| compound | system | theory | remark | lattice thermal conductivity at 300 K (1e17 defects/cm³) [W/(m K)] | lattice thermal conductivity at 300 K (1e18 defects/cm³) [W/(m K)] | lattice thermal conductivity at 300 K (1e19 defects/cm³) [W/(m K)] | lattice thermal conductivity at 300 K (1e20 defects/cm³) [W/(m K)] | lattice thermal conductivity at 300 K (1e21 defects/cm³) [W/(m K)] |
|---|---|---|---|---|---|---|---|---|
| β-Ga₂O₃ | N-for-O substitution (N_O), threefold (two tetrahedral Ga neighbors) O site, charge +1, N relaxed off the site, no free-carrier scattering, averaged over directions | r2SCAN + T-matrix and Boltzmann transport | this method missed its lab check on dopants that give free carriers; the defect's scattering is probably a little low | 18.7 | 18.7 | 18.5 | 16.7 | 11.2 |